First-principles data

CaIn3Sc2 (P4/mmm)
functional: TM
remark: doubtful: it includes the strain energy of another functional's geometry
ΔHf: -0.47 eV/atom

LaMoNAs (P4/nmm)
functional: PET-OMat-S (machine-learned potential)
ΔHf: -0.68 eV/atom

CuInSn (P4/nmm)
functional: r2SCAN meta-GGA
ΔHf: 0.00 eV/atom

BaBi2O2Se3Sr (Cm)
functional: DFT-LDA
ΔHf: -1.71 eV/atom